Calculated properties

compound	symmetry	method	heat of formation [eV per atom]
Cs₂SeSO₅	P1	r²SCAN	-1.5
In2B2PSbAs2	Pm	GGA-PBEsol	0.2